hybrid DFT (HSE06) predicts that N on O's site next to N on O's site in hexagonal La2O3 in P-3m1 (charge -1, spin 1/2, on the O site with 6 La at a mean 2.73 Å and the O site with 4 La at a mean 2.39 Å, about Cs symmetry) (remark: this charge is never the stable one) has a net spin on all the La atoms of 0.04 electrons, a net spin on all the N atoms of 0.92 electrons and a net spin on all the O atoms of 0.05 electrons.
PBEsol ΔSCF on r²SCAN+rVV10 geometries gives a surface Ga atom (bonded to 5 O; 1.8 Å below the adsorbate-free surface's top heavy atom) beside reacted WF6 (split into F5W (on Ga and O) and F (on Ga)) on bare (010)-oriented β-Ga2O3 surface (coverage 0.73 per nm²) (remark: its lab check passed, but had no case like this; the surface is metastable, as it has a lower form; other products may be lower) a core-level Ga 2p3/2 binding-energy shift (relative to the substrate's own line) of 0.36 eV.
DD-RSH-CAM gives the Pb_Sb defect in stibnite Sb2S3 (on the 4c site with 6 S neighbours at a mean 2.84 Å) (remark: this method missed its lab check) a highest stable charge of 1 e and a lowest stable charge of -1 e.
DD-r²SCAN gives the Cd_Ge defect in argutite (GeO2) (net spin 2 μB at charge 0 and 1 μB at charge -1) (remark: such values missed their lab check) an emission width at 0 K (electron capture at charge 0) of 0.57 eV.
LAK on r²SCAN geometries gives an O atom (neighbours Zn at 1.89 Å (which has 4 O), In at 2.02 Å (4 O), In at 2.11 Å (5 O); 3.56 Å from the defect) at an O vacancy holding one H (charge +1; as H on metal; the missing O was bonded to 1 In, 2 Ga and 1 Zn; nearest metals Ga at 1.8 Å, In at 2.0 Å, Ga at 2.6 Å, Zn at 3.1 Å and Ga at 3.2 Å) in amorphous mixed oxide of indium, gallium and zinc in the atomic proportions 3:2:1 (remark: such values missed their lab check; a learned potential made the glass) a quadrupole coupling C_Q of ¹⁷O of 4.01 MHz and a field-gradient asymmetry η of 0.67.
transition-state theory on HSE06-D3(BJ)//r²SCAN+rVV10 gives the etch step (*O)3SiCl + H2O(g) → (*O)2SiCl(OH) + *OH (H2O breaking the Si-O back bond) on α-cristobalite SiO2(101) surface with a coverage of 4.9 Cl/nm² (1.63 nm² cell) (remark: r2SCAN+rVV10 missed its lab check on barriers) a log10 of the rate of crossing the barrier in s⁻¹ (from the gas at 1 Torr, per free site, 25 °C) of -17.4, a log10 of the rate of crossing the barrier in s⁻¹ (from the gas at 1 Torr, per free site, 250 °C) of -9.0, a log10 of the rate of crossing the barrier in s⁻¹ (from the gas at 1 Torr, per free site, 600 °C) of -4.4, a log10 of the rate constant of crossing the barrier in s⁻¹ (from the adsorbed state, 25 °C) of -10.7 and a log10 of the rate constant of crossing the barrier in s⁻¹ (from the adsorbed state, 250 °C) of -1.4.
hybrid DFT (HSE06) gives nitrogen vacancy near the a-Al2O3/a-Si3N4 interface (3.1 Å into the amorphous Si3N4 from interface 2, at a site bonded to 3 Si) (remark: one site in one model; the glass itself may hold the carrier; not converged with the cell's size; this method missed its lab check) a transition level above valence band of amorphous Si3N4 (+3/+1) of 0.18 eV, a transition level below conduction band of amorphous Si3N4 (+3/+1) of 4.27 eV, a transition level above valence band of amorphous Al2O3 (+3/+1) of 2.31 eV and a transition level below conduction band of amorphous Al2O3 (+3/+1) of 3.13 eV.
scalar-relativistic PBE0 gives the Os + Ir system (two neutral atoms in free space) (lowest electronic state found, relative to the separate atoms) (remark: not checked against measurements) an interaction energy (1 Å apart) of 299.2 eV.
optB88-vdW//rev-vdW-DF2 gives the reaction C2* → 2 C* on Al/Co-terminated CoAl(110) precovered with 14.3 Al per nm² (0.91 nm² cell) (remark: the same calculation in rev-vdW-DF2 missed its lab check on clean surfaces' barriers; the barrier may be too high, as the path starts above the reactants' lowest state; the surface itself rearranges) an energy of the transition state less that on the clean surface, both relative to the gas of -0.13 eV.
r²SCAN+rVV10 on rescaled r²SCAN geometries predicts that the bound C–vacancy pair, with the vacancy on the W site, in tetragonal WSi2 in I4/mmm (C next to 5 Si, including the vacancy's formation, C taken from CH4 with release of H2, removed W referred to the pure element) (remark: not checked against measurements; vacancy energies converge slowly with the cell's size in this crystal) has a solution energy (without zero-point energy) of 7.31 eV and a solution energy (with zero-point energy from r2SCAN) of 6.76 eV.
harmonic transition-state theory on RPBE//rev-vdW-DF2 predicts that the reaction Cu(hfac)(vtms)* + H* → Cu(vtms)* + Hhfac* on Al/Cu-terminated θ-CuAl2(101) (Hhfac: hexafluoroacetylacetone (enol), hfac: hexafluoroacetylacetonate, vtms: vinyltrimethylsilane, SiC5H12) (remark: only an estimate, as no saddle converged) has a log10 of the forward rate constant in s⁻¹ (200 °C, per site at unit coverages) of 3.0, a log10 of the forward rate constant in s⁻¹ (300 °C, per site at unit coverages) of 4.8, a log10 of the forward rate constant in s⁻¹ (400 °C, per site at unit coverages) of 6.1 and a log10 of the backward rate constant in s⁻¹ (300 °C, per site at unit coverages) of 5.2.
ωB97M-V/C-PCM//B3LYP-D4 predicts that Si–O bond scission in aqueous Si(OH)3-OSi(OSiH3)3, a molecular model of SiO2, by H2O with the aid of H3PO4 (3 further explicit waters, etchant at 1 mol/L, associative path) (remark: this method missed its lab check) has a Gibbs energy barrier at 25 °C (largest rise from the reactants or any minimum reached first) of 63.8 kJ/mol and a log10 of the Eyring rate per bond in s⁻¹ (25 °C, 1 mol/L of etchant) of 1.6.